Calculated properties

Q: What does r2SCAN+rVV10 give for KHSO4·H2O (P1)?
A: The calculated E_gap is 6.20 eV.

Task: estimate the r2SCAN result for Fe3Zn2Ag5O10 (C2/m, #12).
Answer: theoretical density 6.78 g/cm³ and E_coh per atom 4.01 eV per atom

Q: What does PBE give for HfGaTe (P4/nmm, #129)?
A: The G is 54 GPa and the elastic modulus (E) is 136 GPa.

Task: estimate the r2SCAN result for Pb2CdF6 (P-62m).
Answer: calculated E_gap 3.38 eV

Q: What does r2SCAN give for CuEr2O4 (I4/mmm, #139) (remark: 4f levels left out)?
A: The calculated E_gap is 0.34 eV.

Q: What does r2SCAN+rVV10 give for Ta3SBr7 (Cm, #8)?
A: The cell volume per atom is 25.0 Å3/atom.

Task: estimate the PBE result for La3Co2Ta2O12 (P1).
Answer: highest magnetic moment on any atom 2.63 Bohr magnetons, μ_0M 0.00 T, spin polarization ratio at the Fermi energy (absolute value) 0.0 % and magnetic energy difference ΔE = E_other − E_FM (lowest-energy other order) -16 meV per magnetic atom

Q: What does PBE give for Sc2Be3C3 (P63/mmc)?
A: The G is 153 GPa and the elastic modulus (E) is 353 GPa.

Q: What does PBE give for PbAu2La2 (P4/mbm, #127)?
A: The calculated E_gap is 0.00 eV.

Task: estimate the the RPA on formation and cohesion (on PBE's orbitals) result for KNa(BH4)2 (R-3m).
Answer: RPA atomization energy per atom 3.04 eV per atom and RPA-calculated E_form -0.41 eV per atom

Q: What does r2SCAN give for TcTaTi (P4mm, #99)?
A: The cell volume per atom is 16.0 Å3/atom.

Task: estimate the r2SCAN+U, with Eu²⁺ and U = 5 eV result for EuB2O3F2 (P21).
Answer: position of the lowest unoccupied 4f level (r2SCAN+U) 13.6 eV and top of the occupied 4f states (r2SCAN+U) 2.8 eV

Task: estimate the r2SCAN result for BaCaMn2O6 (P31c).
Answer: highest magnetic moment on any atom 2.42 Bohr magnetons, μ_0M 0.00 T and magnetic energy difference ΔE = E_other − E_FM (lowest-energy other order) -47.5 meV per magnetic atom

Task: estimate the PBE result for PtNa2H6 (Fm-3m, #225).
Answer: theoretical density 4.12 g/cm³ and E_coh per atom 2.73 eV per atom

Q: What does an independent-particle absorption spectrum (r2SCAN+U, shifted to HSE06's gap) give for Mn2CuKO6 (C2/m, #12) (gap: HSE06, wavelength: 589, thickness: 500)?
A: The Abbe no. is 7.2.

Task: estimate the r2SCAN result for Cd3Pt4Tb (I4/mmm, #139).
Answer: E_form -0.62 eV per atom

Task: estimate the r2SCAN result for AgTe3 (Im-3m, #229).
Answer: E_form -0.01 eV per atom

Q: What does PBE give for molybdenum dichloride dioxide (P4/mbm, #127)?
A: The calculated E_gap is 2.11 eV.

Q: What does optB86b-vdW give for AgSnP2Se6 (C2)?
A: The net spin moment is 0.00 μ_B/atom.

Q: What does r2SCAN+D4 give for As4S7 (P21, #4)?
A: The net spin moment is 0.00 μ_B/atom.

Q: What does r2SCAN give for FeCo3Se4S4 (R3, #146)?
A: The highest magnetic moment on any atom is 1.10 Bohr magnetons, the μ_0M is 0.19 T, the spin polarization ratio at the Fermi energy (absolute value) is 100 % and the magnetic energy difference ΔE = E_other − E_FM (lowest-energy other order) is 78 meV per magnetic atom.

Task: estimate the r2SCAN+rVV10 result for RbAlH4 (I41/amd).
Answer: net spin moment 0.00 μ_B/atom

Q: What does r2SCAN+U give for FeMnO2 (C2/m, #12)?
A: The highest magnetic moment on any atom is 4.24 Bohr magnetons, the μ_0M is 0.00 T and the magnetic energy difference ΔE = E_other − E_FM (lowest-energy other order) is -59 meV per magnetic atom.

Task: estimate the optB86b-vdW result for OsSeI (P21/c, #14).
Answer: theoretical density 9.67 g/cm³ and energy relative to the most stable decomposition products 352 meV/atom